{"compound": "orthorhombic silicon mononitride", "space_group": "Pnnm", "method": "HISS", "calculated electronic band gap [eV]": 3.2}
{"compound": "tetragonal FrRbK2OI2", "space_group": "I4mm", "method": "PBEsol", "remark": "without LO-TO splitting", "highest optical phonon frequency at Γ [cm⁻¹]": 262}
{"compound": "tetragonal MgHgGe2As4", "space_group": "I-4", "system": "uniaxial [001] strain of -2.4%", "method": "r²SCAN", "lowest zone-center optical phonon frequency (negative if imaginary) [cm⁻¹]": 41.05}
{"compound": "IrCo2Si3", "space_group": "P4/mmm", "method": "PBEsol", "electronic density of states near the Fermi level (within about 0.2 eV) [states/eV per atom]": 0.666}